According to HISS, a regular Ge-Ge bond with added H near the interface of nitrided GeO2 on Ge(001) (1.1 Å into the Ge from interface 2) (remark: one site in one model; shallow levels aren't counted; the passivant doesn't stay bonded at the defect; the defect moves or rebonds away from this site; its depth differs with its charge) has a ground-state charge state in the p-type limit (EF at the Ge VBM) of 1 e and a most stable charge state for a Fermi level at the Ge conduction-band edge of -1 e.
At the TASK level, substitutional B on a threefold-coordinated Ge site with three Ge neighbors near the HfO2/Ge(001) interface (0.6 Å into the germanium from its lower (001) interface with HfO2 (interface 2)) (remark: one site in one model; shallow levels aren't counted) shows a ground-state charge state in the p-type limit (EF at the Ge VBM) of 0.00 e and a most stable charge state for a Fermi level at the Ge conduction-band edge of -1 e.